Calculated properties

With r2SCAN+SOC, we obtain for Sr6In2GaSi3 (C2) an E_form of -0.54 eV/atom. With PET-OMAD-S (machine-learned potential), we obtain for V₆CN₂ (P312, No. 149) an E_form of -0.96 eV/atom.